| Compound | Space group | Functional | Result |
|---|---|---|---|
| CaMg$_2$Ag | P4/nmm | r2SCAN | avg. Bader vol. (Ca) 16.1 Å3; avg. Bader vol. (Mg) 19.0 Å3; avg. Bader vol. (Ag) 46.3 Å3 |
| PdSc6S4 | Cmcm | r2SCAN | avg. Bader vol. (Pd) 35.3 Å3; avg. Bader vol. (Sc) 12.2 Å3; avg. Bader vol. (S) 24.4 Å3 |
| Ba$_2$Zn | Cmc2$_1$ | r2SCAN | avg. Bader vol. (Ba) 42.8 Å3; avg. Bader vol. (Zn) 50.5 Å3 |
| ZrCrIn$_5$ | P4/mmm | r2SCAN | avg. Bader vol. (Zr) 17.9 Å3; avg. Bader vol. (Cr) 14.5 Å3; avg. Bader vol. (In) 24.9 Å3 |
| Sc$_4$Rh$_3$Ga | P4/mmm | r2SCAN | avg. Bader vol. (Sc) 10.5 Å3; avg. Bader vol. (Rh) 23.7 Å3; avg. Bader vol. (Ga) 23.6 Å3 |
| Rh$_3$Ir$_2$Pt | P4/mmm | r2SCAN | avg. Bader vol. (Rh) 13.1 Å3; avg. Bader vol. (Ir) 14.8 Å3; avg. Bader vol. (Pt) 15.8 Å3 |
| AgMgVO$_4$ | I$\bar{4}$ | r2SCAN | avg. Bader vol. (Ag) 21.8 Å3; avg. Bader vol. (Mg) 5.3 Å3; avg. Bader vol. (V) 7.3 Å3; avg. Bader vol. (O) 17.8 Å3 |
| horváthite-(Y) (NaY(CO$_3$)F$_2$) | - | r2SCAN | avg. Bader vol. (Na) 8.4 Å3; avg. Bader vol. (Y) 11.8 Å3; avg. Bader vol. (C) 3.4 Å3; avg. Bader vol. (O) 15.9 Å3; avg. Bader vol. (F) 14.6 Å3 |
| ScZrTe$_4$ | P2/m | r2SCAN+rVV10 | avg. Bader vol. (Sc) 11.5 Å3; avg. Bader vol. (Zr) 15.0 Å3; avg. Bader vol. (Te) 39.2 Å3 |
| TlZnInSe3 | P21/m | r2SCAN+rVV10 | avg. Bader vol. (Tl) 30.2 Å3; avg. Bader vol. (Zn) 13.3 Å3; avg. Bader vol. (In) 17.1 Å3; avg. Bader vol. (Se) 31.8 Å3 |
| Sr$_2$(PO$_4$)Cl | Pbcm | r2SCAN | avg. Bader vol. (Sr) 17.1 Å3; avg. Bader vol. (P) 2.8 Å3; avg. Bader vol. (O) 16.1 Å3; avg. Bader vol. (Cl) 31.8 Å3 |
| cristobalite-like GeSe$_2$ | I$\bar{4}$2d | r2SCAN+rVV10 | avg. Bader vol. (Ge) 15.7 Å3; avg. Bader vol. (Se) 32.6 Å3 |
| C$_{10}$H$_{18}$N$_2$NiO$_8$ | P2$_1$/c | r2SCAN+rVV10 | avg. Bader vol. (N) 12.1 Å3; avg. Bader vol. (H) 5.1 Å3; avg. Bader vol. (Ni) 8.9 Å3; avg. Bader vol. (C) 8.5 Å3; avg. Bader vol. (O) 15.7 Å3 |
| CuMnFeS$_4$ | P4$_1$22 | r2SCAN | avg. Bader vol. (Cu) 13.3 Å3; avg. Bader vol. (Mn) 9.2 Å3; avg. Bader vol. (Fe) 9.8 Å3; avg. Bader vol. (S) 21.8 Å3 |
| MnPtSbO$_6$ | Pc | r2SCAN+U | avg. Bader vol. (Mn) 7.7 Å3; avg. Bader vol. (Pt) 12.4 Å3; avg. Bader vol. (Sb) 9.2 Å3; avg. Bader vol. (O) 11.6 Å3 |
| La$_2$FePt$_3$As$_4$ | P$\bar{4}$m2 | r2SCAN | avg. Bader vol. (La) 21.3 Å3; avg. Bader vol. (Fe) 14.0 Å3; avg. Bader vol. (Pt) 21.7 Å3; avg. Bader vol. (As) 18.4 Å3 |
| Cd2Fe2O7 | Fd-3m | r2SCAN+U | avg. Bader vol. (Cd) 13.4 Å3; avg. Bader vol. (Fe) 6.4 Å3; avg. Bader vol. (O) 11.4 Å3 |
| C$_2$HAg$_2$ClN$_2$S$_2$ | P2$_1$/c | r2SCAN+rVV10 | avg. Bader vol. (Ag) 21.3 Å3; avg. Bader vol. (C) 9.3 Å3; avg. Bader vol. (N) 11.9 Å3; avg. Bader vol. (H) 5.2 Å3; avg. Bader vol. (S) 22.5 Å3; avg. Bader vol. (Cl) 28.7 Å3 |
| Tl$_3$Ce$_3$InS$_8$ | R$\bar{3}$m | r2SCAN+rVV10 | avg. Bader vol. (Tl) 31.4 Å3; avg. Bader vol. (Ce) 19.6 Å3; avg. Bader vol. (In) 15.8 Å3; avg. Bader vol. (S) 30.8 Å3 |
| VPd15In4 | P4/mmm | r2SCAN | avg. Bader vol. (V) 10.0 Å3; avg. Bader vol. (Pd) 16.3 Å3; avg. Bader vol. (In) 14.6 Å3 |
| La$_8$Ru$_3$Rh$_2$ | C2/m | r2SCAN | avg. Bader vol. (La) 28.7 Å3; avg. Bader vol. (Ru) 31.4 Å3; avg. Bader vol. (Rh) 33.0 Å3 |
| CsLi$_2$OsBr$_8$ | P$\bar{1}$ | r2SCAN+rVV10 | avg. Bader vol. (Cs) 37.4 Å3; avg. Bader vol. (Li) 3.9 Å3; avg. Bader vol. (Os) 14.9 Å3; avg. Bader vol. (Br) 36.6 Å3 |
| SrPd$_2$AlSn | P4/nmm | r2SCAN | avg. Bader vol. (Sr) 19.0 Å3; avg. Bader vol. (Pd) 27.1 Å3; avg. Bader vol. (Al) 11.5 Å3; avg. Bader vol. (Sn) 23.9 Å3 |
| Sr3Cu4Ga4 | Immm | r2SCAN | avg. Bader vol. (Sr) 19.5 Å3; avg. Bader vol. (Cu) 20.7 Å3; avg. Bader vol. (Ga) 23.9 Å3 |
| C$_{15}$H$_{18}$O$_5$ | P2$_1$ | r2SCAN+rVV10 | avg. Bader vol. (C) 9.0 Å3; avg. Bader vol. (H) 6.0 Å3; avg. Bader vol. (O) 15.6 Å3 |
| Hf$_5$Mn$_4$Ir | P4/mmm | r2SCAN | avg. Bader vol. (Hf) 14.6 Å3; avg. Bader vol. (Mn) 17.6 Å3; avg. Bader vol. (Ir) 22.6 Å3 |
| NaCa$_3$RuO$_6$ | R$\bar{3}$c | r2SCAN | avg. Bader vol. (Na) 7.5 Å3; avg. Bader vol. (Ca) 11.7 Å3; avg. Bader vol. (Ru) 9.5 Å3; avg. Bader vol. (O) 14.0 Å3 |
| C$_{20}$H$_{14}$CdO$_{10}$ | P$\bar{1}$ | r2SCAN+rVV10 | avg. Bader vol. (Cd) 14.6 Å3; avg. Bader vol. (H) 4.8 Å3; avg. Bader vol. (C) 9.2 Å3; avg. Bader vol. (O) 16.2 Å3 |
| AgAlS2 | P3m1 | r2SCAN | avg. Bader vol. (Ag) 20.8 Å3; avg. Bader vol. (Al) 4.6 Å3; avg. Bader vol. (S) 24.0 Å3 |
| Na$_2$TlAg$_3$Cl$_6$ | C2/m | r2SCAN+rVV10 | avg. Bader vol. (Na) 9.4 Å3; avg. Bader vol. (Tl) 27.7 Å3; avg. Bader vol. (Ag) 19.7 Å3; avg. Bader vol. (Cl) 28.2 Å3 |
| Ti$_4$VFe$_3$ | P4/mmm | r2SCAN | avg. Bader vol. (Ti) 10.1 Å3; avg. Bader vol. (V) 16.8 Å3; avg. Bader vol. (Fe) 16.8 Å3 |
| K2CaCeO4 | P2/m | r2SCAN | avg. Bader vol. (K) 19.0 Å3; avg. Bader vol. (Ca) 12.1 Å3; avg. Bader vol. (Ce) 16.2 Å3; avg. Bader vol. (O) 16.5 Å3 |